Simulation summary

Task: estimate the r2SCAN on HSE06 geometries result for Au on the Si site in 4H-SiC (P6$_{3}$mc) (4H polytype, charge +1, spin 1, on the hexagonal site of Si, about Cs symmetry, nucleus: Si with 4 C at 1.86 to 1.88 Å, 1.86 Å from the atom with the most spin, mean of 2 alike) (remark: the ground state is unsure; the isotropic part lacks core polarization).
Answer: isotropic hyperfine constant a(²⁹Si) 7.57 MHz and ²⁹Si anisotropic hyperfine parameter b (with A∥ = a + 2b) -0.18 MHz